LaRhIn (No. 189), DFT-r2SCAN optimised crystal structure by LAK → product ρλ of resistivity and mean free path (constant mean free path, along a) 23.4 ×10⁻¹⁶ Ω m², product ρλ of resistivity and mean free path (constant mean free path, along c) 12.4 ×10⁻¹⁶ Ω m², product ρλ of resistivity and mean free path (constant mean free path, from the conductivity's mean over directions) 18.1 ×10⁻¹⁶ Ω m²
SrPd2As2 (I4/mmm), r2SCAN structure by DFT-HSE06 → product ρλ of resistivity and mean free path (constant mean free path, along a) 17.5 ×10⁻¹⁶ Ω m², product ρλ of resistivity and mean free path (constant mean free path, along c) 11.8 ×10⁻¹⁶ Ω m², product ρλ of resistivity and mean free path (constant mean free path, from the conductivity's mean over directions) 15.0 ×10⁻¹⁶ Ω m²